compound	space group	functional	remark	result	measured
CuMgSr	Pnma, no. 62	PBE	-	net magnetic moment μ 0.00 μB/atom	-
ordered Mg0.25Zn0.75Te0.25S0.75	Cm, no. 8	r2SCAN+rVV10	-	formation energy -0.97 eV per atom	-
silver telluride (Ag2Te)	P6_3/m, no. 176	PBE	-	mass per unit volume 3.59 g/cc; E_hull (compound itself excluded from the hull) 53 meV per atom; E_coh 2.49 eV per atom	Ag2Te (P21/c): cohesive energy = 2.82 eV per atom (heats of formation); Ag2Te (hessite, P21/c): density = 8.4 g/cm³ (calculated from X-ray cell)
MgZr5V4F30	P-1	r2SCAN+U	-	incompressibility 7 GPa	-
delta-triphosphorus pentanitride	-	r2SCAN	-	mass per unit volume 4.41 g/cc; E_hull (compound itself excluded from the hull) 367 meV per atom; E_coh 4.32 eV per atom	P3N5 (α): density = 2.77 g/cm³
CrO2	I41/amd	r2SCAN+U	-	formation energy -1.99 eV per atom	CrO2 (TiO2 type): formation enthalpy = -598 kJ/mol
K2O6PdPt3	R-3m, no. 166	HSE06	-	calculated VBM–CBM gap 0.86 eV	-
GaMn3O8Tl	R-3m, no. 166	r2SCAN+rVV10	-	mass per unit volume 4.95 g/cc; E_hull (compound itself excluded from the hull) 54 meV per atom; E_coh 4.87 eV per atom	-
Cr3Li2Ni9P7	P-6, no. 174	PBEsol	the magnetic order is undecided	net magnetic moment μ 0.00 μB/atom	-
anti-K2NiF4-type Ca4OP2	-	r2SCAN+rVV10	-	mass per unit volume 2.64 g/cc; E_hull (compound itself excluded from the hull) -42 meV per atom; E_coh 4.62 eV per atom	-
IrSi3Tb	I4mm, no. 107	PBE	-	mass per unit volume 8.35 g/cc; E_hull (compound itself excluded from the hull) -15 meV per atom; DOS at EF 0.28 per eV per atom	-
B6LiSi	Immm, no. 71	PBE	-	formation energy -0.16 eV per atom	-
Ba2SrMoO6	I4/m	HSE06	-	calculated smallest direct band-gap energy Eg,dir 3.74 eV; mass per unit volume 5.89 g/cc	-
manganese sulfate (MnSO4)	Fdd2, no. 43	r2SCAN+U	-	net magnetic moment μ 0.00 μB/atom	-
rubidium nickel chloride (RbNiCl3)	Pm-3m, no. 221	r2SCAN	-	net magnetic moment μ 0.00 μB/atom	-
O4ScU	C2/c, no. 15	r2SCAN	the magnetic order is undecided	maximum atomic magnetic moment μ_max 0.87 μB; magnetization 0.16 T; lowest energy among non-FM spin configurations, referenced to FM 0.0 meV per magnetic atom	-
Ag3CsO4Ti	P-43m, no. 215	HSE06	-	calculated VBM–CBM gap 1.60 eV	-
AuI2Rb	I-42d, no. 122	PBE	-	average volume per atom 64.1 Å³/atom	-
Ba2OsH6	Fm-3m	r2SCAN	-	mass per unit volume 5.98 g/cc; E_coh 3.56 eV per atom	-
Ce3B12N2	I4/mmm	r2SCAN	-	mass per unit volume 5.14 g/cc; E_hull (compound itself excluded from the hull) 84 meV per atom; E_coh 6.40 eV per atom; DOS at EF 0.26 per eV per atom	-
Co2FeIr5	I4/mmm, no. 139	r2SCAN	-	net magnetic moment μ 0.00 μB/atom	-
Li4ScCoSn2	R3m	r2SCAN	-	mass per unit volume 4.51 g/cc; E_hull (compound itself excluded from the hull) 46 meV per atom; E_coh 3.11 eV per atom; DOS at EF 0.47 per eV per atom	-
MgPt2O4	I41	r2SCAN	-	maximum atomic magnetic moment μ_max 0.14 μB; magnetization 0.00 T; lowest energy among non-FM spin configurations, referenced to FM -4 meV per magnetic atom	-
KMoO6V	Cm, no. 8	PBEsol	-	average volume per atom 13.9 Å³/atom	-